First-principles data

We ran PBEsol on Hf0.5Zr0.5O2 in the polar orthorhombic Pca2_1 structure with La replacing 6.25% and Si replacing 3.12% of the cations, charge-balanced by vacancies on 1.56% of the O sites (zero external stress, random alloy modelled by one Zr15Hf14La2SiO63 SQS) (remark: not checked against measurements) and found that its mean optical permittivity is 5.20.

When the gas-phase ion-pair formation e⁻ + Zn(NHtBu)2 → Zn(NHtBu)⁻ + NHtBu⁺ (rearranged) + e⁻ is calculated with B2GP-PLYP-D3(BJ)//ωB97X-D3(BJ) (remark: not checked against measurements), the thermochemical threshold energy at 0 K is 7.11 eV.

We ran RPBE//r2SCAN+rVV10 on the reaction Ru(tmm)(CO)3 → C7H5O3Ru* + H* (by C-H scission; Ru(tmm)(CO)3 = tricarbonyl(trimethylenemethane)ruthenium) on clean Co(0001) surface (0.84 nm² of surface per supercell) (remark: r2SCAN+rVV10 missed its lab check on barriers) and found that its transition-state energy (relative to the separated reactants) is 0.50 eV.

We ran PBE0-D3(BJ)/SMD//B3LYP-D4 on Si-Si scission by H2O(l) (Si model cluster: SiH2(OH)-SiH2F) (pure water, 3 explicit water molecules added, via the associative pathway) (remark: this method missed its lab check) and found that its Gibbs energy barrier at 25 °C (largest rise from the reactants or any minimum reached first) is 100.6 kJ/mol and its log10 of the Eyring rate per bond in s⁻¹ (25 °C, in pure water) is -4.8.

When InP (F-43m) at a substitutional Si doping level of 3.1×10²⁰ cm⁻³ (In-site dopant fraction x = 1.56%) (periodic dopant array, charge state q = 0, cell fixed to the undoped r2SCAN+rVV10 lattice, no SOC) is calculated with LAK on r2SCAN geometries (remark: the same calculation in HSE06 missed its lab check; the sampled k-points may miss some valleys), the optical effective mass of the electrons is 0.302 m_e and the unscreened plasma energy is 1.18 eV.

We ran PBE0-D3(BJ)//ωB97X-D3(BJ) on the reaction AlH(PH3)(g) → Al(PH3)(g) + H(g) (remark: not checked against measurements) and found that its bond dissociation energy at 0 K is 2.80 eV.

When (cyclopentadienyl)trimethoxohafnium adsorbed on a full inhibitor layer of bis(dimethylamino)dimethylsilane (bound by SiMe2(NMe2)2 + H* → SiC4H12N* + C2H7N; 1.7 per nm²) on amorphous HfO2 with 6.7 OH/nm² (1.19 nm² of surface per supercell) is calculated with rev-vdW-DF2//r2SCAN+rVV10 (remark: not checked against measurements; one patch of a glass that a learned potential made), the molecular adsorption energy (negative if bound) is -0.70 eV.

When atomic C adsorbed on Mo(321) precovered with 9.0 C per nm² (1.11 nm² cell) is calculated with rev-vdW-DF2 (remark: this method missed its lab check on clean surfaces; the surface itself rearranges; the layer rearranges into a higher form than its reference, and a lower one may exist; the search may have missed a lower arrangement of the layer; may include a further rebuilding of the surface), the formation energy (against CH4(g) and H2(g)) is 1.67 eV and the change in adsorption energy from the clean surface (positive if weaker) is 0.68 eV.

When cleavage of CH2CCH* into CH2* and CHC* on IrSi(011) terminated by Si (axis convention b < a < c) is calculated with harmonic transition-state theory on r2SCAN+rVV10//rev-vdW-DF2 (remark: the same calculation in rev-vdW-DF2 missed its lab check on barriers), the log10 of the forward rate constant in s⁻¹ (200 °C) is -3.9, the log10 of the forward rate constant in s⁻¹ (300 °C) is -0.8, the log10 of the forward rate constant in s⁻¹ (400 °C) is 1.3 and the log10 of the backward rate constant in s⁻¹ (300 °C, per site at unit coverages) is 1.9.

When a surface W atom (bonded to H and 10 W, and to C of the adsorbate; 0.1 Å above the adsorbate-free surface's top heavy atom; one of 2 alike) beside reacted SiH3(NiPr2) (split into C6H16NSi (on W) and H (on W)) on clean W(110) surface (adsorbed at a surface density of 0.88 × 10¹⁴ per cm²) is calculated with r2SCAN on r2SCAN+rVV10 geometries (remark: other products may be lower), the Bader charge of W (ground state) is 0.43 e, the Bader charge of W (with the core hole, counting its charge) is -0.16 e and the range of the initial-state W 4f7/2 shifts over the like atoms (highest less lowest) is 0.10 eV.

We ran r2SCAN+rVV10 on (001)-oriented polar orthorhombic ZrO2 (space group Pca2_1) between short-circuited (111)-oriented iridium electrodes (thickness 8 cation planes, fcc-Ir strained in plane to the ferroelectric, atomically sharp interfaces, monodomain, polarization with respect to the cubic fluorite phase) (remark: this method missed its lab check; the electrode is strained by up to 6.2%; includes any change in the interface's bonding) and found that its change in the electron barrier on polarization switching (pointing away from the electrode minus toward it) is 0.30 eV, its change in the electron barrier on polarization switching (pointing away from the electrode minus toward it, scaled to a thick film) is 0.32 eV and its effective screening length is 0.026 Å.

We ran r2SCAN + spin-orbit coupling on Cu2HfIn (Fm-3m, no. 225) (remark: not checked against measurements) and found that its Fermi surface area summed over both spins is 24.3 Å⁻², its mean Fermi velocity is 7.94 ×10⁵ m/s and its density of states at the Fermi level is 0.303 states/(eV atom).

When an O atom (bonded to 2 Ga and 1 Zn; 3.89 Å from the defect) at interstitial H (charge -1; as H on metal; nearest metals In at 1.8 Å, In at 2.0 Å, Ga at 2.1 Å, In at 2.6 Å and In at 3.5 Å) in amorphous In-Ga-Zn oxide (In:Ga:Zn = 4:2:3) is calculated with r2SCAN (remark: such values missed their lab check; a learned potential made the glass; usually not the lowest form at this charge), the quadrupole coupling C_Q of ¹⁷O is 3.88 MHz and the field-gradient asymmetry η is 0.81.

We ran r2SCAN on HSE06 geometries on interstitial C next to interstitial C in diamond cubic Si (Fd-3m) (charge -1, spin 1/2, about Cs symmetry, nucleus: Si with 4 Si at 2.32 to 2.36 Å, 3.14 Å from the atom with the most spin, mean of 2 alike) (remark: the isotropic part lacks core polarization) and found that its isotropic ²⁹Si hyperfine coupling a is -39.5 MHz and its axial ²⁹Si hyperfine coupling b (A∥ = a + 2b) is -4.43 MHz.

When the complex of two aluminum atoms replacing two ruthenium atoms in Ru (P6_3/mmc, no. 194) (96-site cell, d_pair = 4.36 Å, site-to-site distance 4.27 Å, 3 host neighbors in common) is calculated with r2SCAN (remark: this method missed its lab check on indium's pairs in Cu and Ag; the interaction reaches far, so further shells and periodic images may matter), the binding energy (positive if they attract) is -0.360 eV.

When *CH3NHCH2 → *CH3NHCH + *H over Cu(111) is calculated with harmonic transition-state theory on optB88-vdW//rev-vdW-DF2 (remark: the same calculation in rev-vdW-DF2 missed its lab check on barriers), the log10 of the forward rate constant in s⁻¹ (200 °C) is 3.9, the log10 of the forward rate constant in s⁻¹ (300 °C) is 5.6, the log10 of the forward rate constant in s⁻¹ (400 °C) is 6.9 and the log10 of the backward rate constant in s⁻¹ (300 °C, per site at unit coverages) is 7.9.